According to r2SCAN+DMFT at 600 K with a fixed double counting, NiPd7Te (space group Amm2) (double counting: fixed, bands: r2scan, kelvin: 600) has a relative DMFT spectral weight of the magnetic ions at the poorer gap edge (taken as 0 for no gap or a gap set by a wide band) of 0.00 %.
According to r2SCAN+rVV10, Au₅SbS₄ (space group P1̄, #2) has a calculated energy gap of 0.90 eV.
At the r2SCAN+rVV10 level, FeGa₃O₆ (space group P6̄m2, #187) shows an energy above the convex hull of competing phases of 105 meV atom⁻¹ and a cohesive energy of 5.05 eV/atom.
According to r2SCAN+rVV10, Ag3RuCl6 (space group Pna21) has a calculated minimum direct band gap of 0.42 eV.
According to r2SCAN meta-GGA, CmFe₂ (space group Fd3̄m, #227) has a ρ of 11.87 g cm⁻³, an energy above the convex hull of competing phases of 42 meV atom⁻¹, a cohesive energy of 4.33 eV/atom and an electronic DOS g(EF) of 0.64 per eV per atom.
According to r2SCAN meta-GGA, Ni₄RhIn (space group P3m1, #156) has a shear modulus μ of 49 GPa and a Young modulus of 134 GPa.
According to r2SCAN meta-GGA, Li₄ZnBeO₄ (space group I4̄2m, #121) has a net spin moment of 0.00 Bohr magnetons per atom.
At the r2SCAN meta-GGA level, Hg2CdF6 (space group Cmce) shows a net spin moment of 0.00 Bohr magnetons per atom.
According to r2SCAN+rVV10, Ta2SiO7 (space group P2/c) has a ρ of 7.01 g cm⁻³, an energy above the convex hull of competing phases of 37 meV atom⁻¹ and a cohesive energy of 7.22 eV/atom.
According to r2SCAN meta-GGA, YRu₃Te₃O₁₈ (space group R32, #155) has a formation energy from the elements of -1.23 eV/atom.
At the r2SCAN meta-GGA level, Ba₃CaH₇ (space group Cmcm, #63) shows a ρ of 3.38 g cm⁻³, an energy above the convex hull of competing phases of 53 meV atom⁻¹, a cohesive energy of 2.80 eV/atom and an electronic DOS g(EF) of 0.29 per eV per atom.
At the r2SCAN+U level, V₄(BO₄)(PO₄) (space group F4̄3m, #216) shows a formation energy from the elements of -2.30 eV/atom.
At the r2SCAN meta-GGA level, Ba₃MoS₆ (space group P6₃/mmc, #194) shows a ρ of 3.81 g cm⁻³, an energy above the convex hull of competing phases of 297 meV atom⁻¹, a cohesive energy of 4.42 eV/atom and an electronic DOS g(EF) of 0.11 per eV per atom.
At the r2SCAN meta-GGA level, Nb₂V₅Cu₃ (space group P3m1, #156) shows a ρ of 7.46 g cm⁻³, an energy above the convex hull of competing phases of 48 meV atom⁻¹, a cohesive energy of 4.78 eV/atom and an electronic DOS g(EF) of 0.76 per eV per atom.
At the r2SCAN+U level, Zn₇Mo₆O₂₄ (space group P1̄, #2) shows a shear modulus μ of 22 GPa and a Young modulus of 57 GPa.
At the r2SCAN meta-GGA level, LiCd₃Co₄Mn₈S₁₆ (space group P4̄m2, #115) shows a maximum atomic magnetic moment μ_max of 4.11 μ_B, a saturation magnetization of 0.47 T, an unsigned degree of spin polarisation at EF of 100 % and an energy advantage of parallel spin alignment over the best alternative arrangement of -157 meV per magnetic atom.